| formula | system | functional | remark | stable charge with the Fermi level at the VBM of 4H-SiC [e] | stable charge with the Fermi level at the CBM of 4H-SiC [e] |
|---|---|---|---|---|---|
| vacant Si site near the interface of SiO2 on 4H-SiC(1-100) | 4-fold C-coordinated site in 4H-SiC, 2.1 Å away from interface 2 | r2SCAN | one site in one model; shallow levels aren't counted; the defect moves or rebonds away from this site; includes a wider rearrangement of the stack | 2 | -2 |